Simulation summary

We ran r²SCAN molecular dynamics on one impact of a neutral 35 eV Ar atom on Cl-terminated Si(100)-(2×1) (one Cl per dimer atom) (incident along the normal, aimed at a point 0.1 Å from the highest Si atom, on a line that passes 0.75 Å from Cl 1.9 Å above the top and 0.10 Å from Si at the top, slab at 0 K, depths below the host's highest atom, negative above it) (remark: one trajectory, not a mean) and found that its instantaneous separation r between the projectile and its nearest neighbour at 1 fs is 3.65 angstrom, its instantaneous separation r between the projectile and its nearest neighbour at 6 fs is 3.02 angstrom, its instantaneous separation r between the projectile and its nearest neighbour at 11 fs is 2.40 angstrom, its instantaneous separation r between the projectile and its nearest neighbour at 16.2 fs is 1.84 angstrom, its instantaneous separation r between the projectile and its nearest neighbour at 21.1 fs is 1.58 angstrom and its instantaneous separation r between the projectile and its nearest neighbour at 22.6 fs is 1.59 angstrom.

We ran r²SCAN molecular dynamics on one impact of a neutral 8 eV He atom on bare W(100) (incident along the normal, on a line that passes 1.81 Å from W at the top and 1.89 Å from W at the top, slab at 0 K, depths below the host's highest atom, negative above it) (remark: one trajectory, not a mean) and found that its instantaneous separation r between the projectile and its nearest neighbour at 26.5 fs is 1.55 angstrom, its instantaneous separation r between the projectile and its nearest neighbour at 33.8 fs is 1.41 angstrom, its instantaneous separation r between the projectile and its nearest neighbour at 45.9 fs is 1.79 angstrom, its instantaneous separation r between the projectile and its nearest neighbour at 55.9 fs is 2.28 angstrom, its instantaneous separation r between the projectile and its nearest neighbour at 60 fs is 2.67 angstrom and its instantaneous separation r between the projectile and its nearest neighbour at 67.7 fs is 3.60 angstrom.